Computed values

- Mg2RhSi [P63/mmc], (11-20) surface, 10.4 Å film: DFT-HSE06 computed bandgap energy 0.00 eV
- tetragonal Mg1 Mn1 Si1(100) surface [P4/nmm, tetragonal], 9.5-Å-thick slab: DFT-HSE06 (remark: doubtful: it includes the strain energy of another functional's geometry) E_surf 1.20 J/m²
- tetragonal Au1 Cu2 In1 [I-4m2, tetragonal]: DFT-r2SCAN density of states within about 0.4 eV of the Fermi energy 0.280 states/eV per atom
- InGaZnO4 [R3m]: BLYP computed maximum gap around the Fermi energy 1.395 eV, computed E_gap (HOMO-LUMO) 1.395 eV [experiment: InGaZnO4 (R-3m): band gap = 3.5 eV (single crystal)]